Simulation summary

Compound, Space group, System, Theory, Remark, Result, expt.
orthorhombic La-Co-Sn compound LaCoSn₂ (010) surface, Cmcm, NSP calculation, r2SCAN+rVV10, -, surface formation energy 1.25 J m⁻², -
rhombohedral silver hafnium bromide Ag₂HfBr₆ (0001) surface, R3̄, -, r2SCAN+D4, -, E_vac − E_VBM 6.64 eV, -
tetragonal Ba₃Y₂O₅Se, P4/mmm, -, "r2SCAN, of the electrons alone", -, optical refractive index 2.088; birefringence Δn 0.008, -
trigonal K-Ba-Pt compound KBa₂Pt (0001) surface, P3m1, -, r2SCAN+rVV10, -, surface formation energy 0.17 J m⁻², -
tetragonal mercury aluminum arsenide HgAl₈As₉, I4̄m2, -, r²SCAN, -, net magnetization 0.00 μ_B/atom, -
hexagonal barium digermanide (130) surface, P6/mmm, -, r2SCAN+rVV10, -, surface formation energy 0.54 J m⁻², -
rhombohedral magnesium vanadium boride MgV₂B₅, R3̄m, -, r²SCAN, -, volume per atom 8.9 Å^3/atom, -
ZnTe grown at 700 °C (anion share 0.1) with Na at a doping level of 10^17.9 cm⁻³, -, -, VASP (PBEsol), -, log₁₀ of the valence-band hole concentration in cm⁻³ 17.66; log10 of the compensating charge concentration in cm⁻³ 16.96; log10 of the solid solubility limit in atoms/cm³ 17.97; supersaturation Δμ -0.0128 eV, -
tetragonal cesium ruthenium arsenide CsRuAs, P4/nmm, -, GGA-PBE, -, net magnetization 0.00 μ_B/atom, -
orthorhombic barium iridium boride BaIrB₂, Amm2, -, r²SCAN, -, net magnetization 0.00 μ_B/atom, -
Pd on MgS-capped InP(110) (cap thickness: 2 atomic layers), -, -, our DFT code (LDA), -, Schottky barrier to the conduction band 1.16 eV; log₁₀ of the areal density of midgap states 13.48 per eV and cm²; work of separation W_sep 1.38 J m⁻²; pinning parameter S 0.44, -
hexagonal Ba-Ni-Al compound BaNi₂Al₉, P6/mmm, -, r²SCAN, -, mass density 3.86 g/cm^3; E_hull (compound itself excluded from the hull) -10 meV atom⁻¹; cohesive energy E_c 4.04 eV per atom; density of states at the Fermi level 0.32 per eV per atom, "density 3.8 g/cm³ (single crystal, measured density)"
orthorhombic yttrium cobalt carbide YCoC₂, Amm2, -, r²SCAN, -, formation energy from the elements -0.38 eV per atom, -
antifluorite dipotassium sulfide, -, -, r²SCAN, -, K_0 20 GPa, -
hexagonal chromium disilicide (101̄1) surface, -, NSP calculation, r²SCAN, may be polar, surface formation energy 2.37 J m⁻², -
Eu2BrClF2, P4mm, -, r²SCAN, the magnetic order is undecided, maximum local magnetic moment 6.78 μB; saturation magnetisation μ_0M_s 1.32 T; energy of the lowest non-ferromagnetic order relative to the ferromagnetic state 0.0 meV per magnetic atom, -
full-Heusler YPd₂Pb, -, -, r2SCAN+rVV10, -, mass density 10.72 g/cm^3; E_hull (compound itself excluded from the hull) 7 meV atom⁻¹; cohesive energy E_c 4.83 eV per atom; density of states at the Fermi level 0.46 per eV per atom, -
tetragonal Y-Ag-Sn compound YAgSn₂ (110) surface, P4/mmm, -, r²SCAN, -, work function φ 3.97 eV, -
"15% GeO₂-alloyed SnO₂ (dopant: N at 10^15.4/cm³, T_growth: 600 °C, anion share: 1, hydrogen pressure during growth: 10^0 bar)", -, -, our DFT code (r2SCAN), "hydrogen from H2 or its compound with the anion, whichever gives it the lower chemical potential", position of the Fermi level at 300 K 1.45 eV; supersaturation Δμ 3.05 eV, -
tetragonal Sm-Ni-Bi compound SmNiBi₂, I4/mmm, -, r²SCAN, -, formation energy from the elements -0.53 eV per atom, -
wurtzite beryllia, -, -, r2SCAN+rVV10, -, net magnetization 0.00 μ_B/atom, -
LaIr3, R-3m, (0001) surface, RPBE, -, DFT (RPBE) adsorption energy for N* -0.56 eV; DFT (RPBE) adsorption energy for O* -0.83 eV; RPBE adsorption energy difference E_ads(N) − E_ads(O) 0.26 eV, -
triclinic lead gallium fluoride Pb₂GaF₇, P1̄, -, r²SCAN, -, volume per atom 14.2 Å^3/atom, -
tetragonal holmium nickel antimonide HoNi₄Sb₂, P4₂/mnm, -, r²SCAN, -, formation energy from the elements -0.41 eV per atom, -